the pyrite-type ZnSe$_{2}$(110) surface (8.8 Å film) was studied in PBE+D3(BJ) (remark: doubtful: it includes the strain energy of another functional's geometry), where its surface energy equals 0.59 J/m².

the AlN(10$\bar{1}$0) surface (5.4 Å film) was studied in PBE+D3(BJ) (remark: doubtful: it includes the strain energy of another functional's geometry), where its surface energy equals 2.52 J/m².

Within EAM (force field), the (10-10) surface of 4H-Ag [P63/mmc] (7.6 Å film) is found to have a surface energy of 0.65 J/m². In experiments on Ag (Fm-3m), the mean surface energy is 1.1 J/m².

Within RPBE+D3, the ordered Sn$_{0.5}$Ge$_{0.5}$O$_{2}$(001) surface [P$\bar{4}$2$_{1}$m, No. 113] (12.2 Å film) (remark: doubtful: it includes the strain energy of another functional's geometry) is found to have a surface energy of 2.13 J/m².

Within rigid-ion Morse (force field), the TiSnO$_{4}$(100) surface [I$\bar{4}$m2, No. 119] (7.7 Å film) is found to have a surface energy of 1.67 J/m².

the Cu(111) surface (8.4 Å film) was studied in r²SCAN (remark: doubtful: it includes the strain energy of another functional's geometry), where its surface energy equals 1.52 J/m². When Cu (Fm-3m) is measured, the mean surface energy is 1.65 J/m² (solid-vapour).

The (110) surface of chalcopyrite CuInS2 [I-42d] (9.9 Å film) was studied in SevenNet-l3i5+D3(BJ) (machine-learned potential), where its surface energy equals 0.65 J/m².

Within r²SCAN, the (001) surface of rock-salt LiBr [Fm-3m] (16.5 Å film) is found to have a surface energy of 0.16 J/m².

The (100) surface of Hf3Ge2 [P4/mbm] (7.1 Å film) was studied in r²SCAN (remark: doubtful: it includes the strain energy of another functional's geometry), where its surface energy equals 2.31 J/m².

the tetragonal ZrO$_{2}$(100) surface (7.2 Å film) was studied in GGA-PBE, where its surface energy equals 0.87 J/m². In the lab, ZrO2 (tetragonal, P42/nmc) shows a mean surface energy of 0.9 J/m² (nanostructure, surface enthalpy, nanocrystalline samples, area from XRD crystallite size, oxide melt solution calorimetry).

Within GGA-PBEsol, the TiNiS$_{2}$(010) surface [Imm2, No. 44] (11.2 Å film) is found to have a surface energy of 1.07 J/m².

The (11-20) surface of Ga2PAs [P3m1] (7.8 Å film) was studied in PBE+D3(BJ) (remark: doubtful: it includes the strain energy of another functional's geometry), where its surface energy equals 0.82 J/m².

the VGe$_{2}$Sb(11$\bar{2}$0) surface [R3m, No. 160] (3.6 Å film) was studied in LDA, where its surface energy equals 0.92 J/m².

the Fe$_{3}$CoPdNi(010) surface [Amm2, No. 38] (5.3 Å film) was studied in GGA-PBEsol (remark: doubtful: it includes the strain energy of another functional's geometry), where its surface energy equals 2.72 J/m².

A (0001) slab of akimotoite (MgSiO$_{3}$) (18.3 Å film) was studied in SevenNet-0 (machine-learned potential), where its surface energy equals 0.98 J/m².

the CrTaO$_{4}$(100) surface [Pmn2$_{1}$, No. 31] (6.1 Å film) was studied in WC (remark: doubtful: it includes the strain energy of another functional's geometry), where its surface energy equals 1.26 J/m².